Simulation summary

ordered Mg0.25Cd0.75O in P-43m, #215, +0.75% uniaxial strain along [110] / PBEsol (remark: without LO-TO splitting) / highest phonon wavenumber at q = 0 (without LO–TO splitting) 489 cm^-1
ZnCrF6 in R-3, #148 / r²SCAN (remark: without LO-TO splitting) / highest phonon wavenumber at q = 0 (without LO–TO splitting) 644 cm^-1